Formula & Symmetry & Case & measured & Functional & Remark & Result \\
\hline
Mo2S3Se & C2/m & freestanding sheet, layer number N = 1 & - & r2SCAN+D3(BJ) & - & calculated smallest direct gap 1.744 eV \\
Ni9Al2Ge (0001) surface & P-3m1 & d_slab = 6.1 Å & - & SevenNet-l3i5 (machine-learned potential) & - & surface energy 1.9 J/m2 \\
LaTi2TaO8 & I-4m2 & (100) surface, 3.5 Å film & - & PW91 & doubtful: it includes the strain energy of another functional's geometry & surface energy 0.6 J/m2 \\
CaS & R-3m & biaxially strained by +1.2% in the (111) plane & unstrained CaS (Fm-3m): band gap 4.4 eV (indirect) & DFT-PBE & - & calculated widest gap near the Fermi level 2.351 eV; calculated gap between filled and empty levels 2.351 eV \\
Ga4AlAs5 & Cm & (010) surface, 6.1 Å film & - & PBE0@PBE & - & electron affinity 4.2 eV \\
TaNb3 (110) surface & Fm-3m & d_slab = 7.0 Å & - & DFT-PBE & - & work function 4.6 eV \\
α-MgCl2 & R-3m & sheet, 1 layer & - & PET-OMat-S+D3(BJ) (machine-learned potential) & - & cleavage energy 0.2 J/m2 \\
Ge3C & P6_3mc & neutral interstitial Cu atom, in the germanium-rich limit, using a cell of 32 atoms & - & DFT-PBE & doubtful: it includes the strain energy of another functional's geometry & formation energy 2.1 eV \\
TaNbC2 & P3m1 & Sc-on-Ta substitution, on 1 of 9 sublattice sites & - & MACE-MPA-0 (machine-learned potential) & - & substitution energy 0.5 eV \\
TaRe (100) surface & Cmmm & d_slab = 9.4 Å & - & DFT-PBE & - & calculated band gap 0.0 eV \\
SnGeSSe3 & P3m1 & neutral Se monovacancy (site 3 of 3), supercell size: 24 atoms, reference: pure elements & - & vdW-DF2 & doubtful: it includes the strain energy of another functional's geometry & formation energy 0.1 eV \\
Be3Zn3Se3Te2S & P31m & - & - & DFT-PBEsol & - & volume 21 Å³/atom \\